crystal	case	theory	remark	ΔBE(Zn 2p3/2) vs. the substrate peak [eV]
amorphous InGaZnO4 surface at a coverage of 6.9 OH per nm²	surface Zn atom (bonded to 3 O, and to Cl of the adsorbate; 3.4 Å below the adsorbate-free surface's top heavy atom) beside intact adsorbed BCl3, surface coverage 0.86 nm⁻²	PBEsol ΔSCF on r2SCAN+rVV10 geometries	its lab check passed, but had no case like this; one small patch, and a learned potential made the glass; the surface is metastable, as it has a lower form; a bond of the surface opens	0.46